Formula; Space group; Case; Theory; Remark; ΔEf [eV]
CdHg2SeTe2; I-4m2; neutral Hg-on-Te antisite, 30-atom cell, from the pure elements; HSE06 hybrid DFT; doubtful: it includes the strain energy of another functional's geometry; 2.04
Zr3Pd4P4; Immm; neutral P interstitial, 33-atom cell, from the pure elements; r2SCAN+SOC; doubtful: it includes the strain energy of another functional's geometry; 1.50
inverse spinel NiFe2O4; Imma; neutral oxygen-site vacancy (next to 2 Fe and 2 Ni), relative to the pure elements, supercell of 28 atoms; r2SCAN meta-GGA; -; 3.57
ZrNb5N6; R32; neutral interstitial oxygen, relative to the pure elements, supercell of 48 atoms; mBEEF; doubtful: it includes the strain energy of another functional's geometry; 0.47
CsCuS; Cmcm; neutral cesium-site vacancy, relative to the pure elements, supercell of 36 atoms; r2SCAN+D4; -; 2.88
Ti5CuAl4; P4/mmm; neutral Cu vacancy, 40-atom cell, from the pure elements; PET-OMat-S (machine-learned potential); -; 1.50
Pb3CdSn3Te7; P1; neutral tellurium on the tin site (site 3 of 3), relative to the pure elements, supercell of 28 atoms; HSE06 hybrid DFT; doubtful: it includes the strain energy of another functional's geometry; 1.27
Y3PdZn3Si2; P31m; neutral silicon-site vacancy, relative to the pure elements, supercell of 27 atoms; PET-MAD-S 1.6 (machine-learned potential); -; 2.37
Ti5GaSi2; I4/mcm; neutral Ti vacancy (11-fold site), 32-atom cell, from the pure elements; r2SCAN+D3(BJ)-ATM; doubtful: it includes the strain energy of another functional's geometry; 3.05
Ca3LaSn12; P4/mmm; neutral tin-site vacancy (site 3 of 5), relative to the pure elements, supercell of 32 atoms; DFT (PBEsol); -; 0.96
GeSi4C2; Cm; neutral silicon-site vacancy (site 4 of 8), relative to the pure elements, supercell of 42 atoms; HSE06 hybrid DFT; doubtful: it includes the strain energy of another functional's geometry; -0.07
TaMo3Se6Te2; P1; neutral molybdenum-site vacancy (site 3 of 3), relative to the pure elements, supercell of 24 atoms; SG4; doubtful: it includes the strain energy of another functional's geometry; 4.30